Calculated properties

Compound	Case	Functional	Remark	⁴⁵Sc principal hyperfine coupling constant (smallest in magnitude) [MHz]	Eigenvalue of the hyperfine matrix A(⁴⁵Sc) with the middle absolute value [MHz]	Principal ⁴⁵Sc hyperfine coupling constant (largest in magnitude) [MHz]	Core contribution to the ⁴⁵Sc Fermi contact term [MHz]
4H-SiC	Sc–Sc complex (Sc_Si–Sc_Si), 4H polytype, charge -1, spin 1/2, on the quasi-cubic site of Si and the quasi-cubic site of Si, about C1 symmetry, nucleus: Sc with 4 C at 2.09 to 2.14 Å, part of the defect, 2.09 Å from the atom with the most spin	HSE06	transition-metal guests' couplings missed their lab check	0.08	7.52	88.9	-13.0